* Li2InMg (Fm-3m), at 2 GPa: DFT-PBEsol density of states within about 0.2 eV of the Fermi level 0.285 states/eV per atom, shear modulus (Hill average) 28.10 GPa, Young's modulus (Hill average) 68.82 GPa, elastic constant C11 57.12 GPa, elastic constant C12 33.93 GPa, elastic constant C44 50.08 GPa
* PtCd2Zn (P4/mmm), +2% uniaxial strain along [001], other dimensions held: DFT-PBEsol density of states within about 0.2 eV of the Fermi level 0.349 states/eV per atom, mean Fermi velocity 9.623 10⁵ m/s